When B3P2N (space group Cmcm) is calculated with GFN1-xTB (tight binding), the maximum zone-centre phonon frequency ω_max of the modelled cell is 1104 cm⁻¹. We ran r²SCAN on orthorhombic Hf5ZrFeSn2 (space group No. 38) and found that its heat of formation is -0.31 eV/atom.